Calculated properties

Within HSE06 on r2SCAN geometries, an O atom (bonded to 3 In at 2.07 to 2.14 Å) in non-crystalline InGaZnO4 formed by cooling at 270 kelvin per picosecond (defect-free, quenched sample 2) (remark: such values missed their lab check; a learned potential made the glass) is found to have a ¹⁷O quadrupolar coupling constant C_Q of 5.64 MHz. diffusion of the N vacancy along the Σ13 (31-40) twin boundary in WC-type TaN was studied in r²SCAN (remark: not checked against measurements), where its segregation energy relative to the same defect in bulk TaN (negative = favourable) equals -2.57 eV. the aqueous conversion of [TiO(H2PO4)2(H2O)3] (distorted octahedral, singlet, ligand bound by 2 phosphoryl O, protonated at phosphoryl O ×4) to [Ti(HPO4)(H2PO4)(OH)(H2O)2] (octahedral, singlet, ligand bound by 3 phosphoryl O, protonated at phosphoryl O ×3) (balanced by liquid water; ligand, in any protonation state: phosphate) was studied in LC-ωPBE-D3(BJ)/SMD//B3LYP-D4 with no outer waters (remark: not checked against measurements), where its Gibbs energy change under standard-state conditions at 25 °C equals 21.0 kJ mol⁻¹. Within HSE06 (relaxed in HSE06), one N atom replacing one O atom in a-Ga2O3 (at an O site originally bonded to Ga at 1.86 Å, Ga at 1.86 Å, Ga at 1.91 Å) (remark: a learned potential made the glass; not checked against measurements, and a related check on crystals missed; one site in one model) is found to have a (−/0) CTL below the CBM of 1.85 eV and an acceptor ionization energy (−/0) of 1.85 eV. dissociative ionization of gaseous SnClBr3 into SnBr3 + Cl⁺ + 2 e⁻ by electron impact was studied in r2SCAN-D4//ωB97X-D3(BJ) (remark: not checked against measurements), where its 0 K thermochemical threshold energy equals 16.41 eV. a single Ir adatom on Cu(111) was studied in transition-state theory on r2SCAN+rVV10 (remark: this method missed its lab check on barriers; only a scale, as the barrier is under 3 kT), where its hopping rate per path in the easiest direction at 25 °C equals 4.3e+11 s⁻¹, its hopping rate per path in the easiest direction at 100 °C equals 5.6e+11 s⁻¹, its hopping rate per path in the easiest direction at 250 °C equals 7.7e+11 s⁻¹ and its hopping rate per path in the easiest direction at 400 °C equals 9.2e+11 s⁻¹. the gas-phase dissociative ionization e⁻ + SiHCl2I → SiCl2I⁺ + H + 2 e⁻ was studied in r2SCAN-D4//ωB97X-D3(BJ) (remark: not checked against measurements), where its 0 K thermochemical threshold energy equals 11.25 eV. A C atom (in C9H24HfN3; bonded to 2 H, N and C; C-N 1.46 Å, C-C 1.52 Å) of the adsorbed product of the step Hf(NEtMe)4 → Hf(NEtMe)3* + NEtMe* on bare α-Al2O3(0001) (coverage 0.73 per nm²) was studied in PBEsol ΔSCF on r2SCAN+rVV10 geometries (remark: its lab check passed, but had no case like this; the product may have lower forms), where its C 1s core-electron binding energy (CEBE) from the adsorbate-free substrate's vacuum level on a scale anchored to one measured line equals 290.02 eV. Within ωB97M-V/SMD//B3LYP-D4, the aqueous reaction HF + SiF(SiH3)3 → SiF2(SiH3)2 + SiH4 (undissociated molecules at 1 mol/L in pure water, no explicit solvent) (remark: checked against only a few measurements; the continuum hydrates HF too weakly) is found to have a free energy of reaction ΔGr (T = 25 °C) of -130.2 kJ mol⁻¹ and an electronic energy change of the reaction of -122.4 kJ mol⁻¹. Within rev-vdW-DF2, solid Mo(C5H12N2S)(CO)5 (C5H12N2S has SMILES CN(C)C(=S)N(C)C) (molecular crystal, space group P21/c, 4 formula units per primitive cell) (remark: this method missed its lab check on differences between like compounds; melting and decomposition are ignored; this method overstates metal-organics' vapor pressures, on average over tenfold; this functional's sublimation energies depend on the pseudopotentials) is found to have a base-10 logarithm of the vapor pressure in Pa at 25 °C of -3.5, a base-10 logarithm of the vapor pressure in Pa at 75 °C of -0.3, a base-10 logarithm of the vapor pressure in Pa at 125 °C of 2.0, a base-10 logarithm of the vapor pressure in Pa at 175 °C of 3.8 and a sublimation temperature at 1 Torr vapor pressure of 401 K. the formation of Zr(SiH2F)F3 from ZrF4 and SiH2 via gas-phase insertion was studied in r2SCAN-D4//ωB97X-D3(BJ) (remark: the same calculation in ωB97M-V missed its lab check on activation energies), where its 298 K enthalpy of the transition structure for elementary step 2 of 2 on the singlet PES relative to infinitely separated reactants equals -122.9 kJ mol⁻¹. The phosphorus-oxygen pair (P_{Si}–O_{i}) in beta-Si3N4 (charge 0, spin 1/2, about Cs symmetry, nucleus: O with 1 P at 1.49 Å, part of the defect, 4.48 Å from the atom with the most spin) was studied in HSE, where its isotropic ¹⁷O hyperfine constant A_iso equals 0.01 MHz, its axial component of the ¹⁷O hyperfine tensor, (A∥ − A_iso)/2 equals -0.10 MHz, its nuclear quadrupole coupling constant of ¹⁷O equals -4.77 MHz, its asymmetry parameter of the electric-field-gradient (EFG) tensor equals 0.24 and its Voronoi atomic spin population ρ equals 0.000 electrons.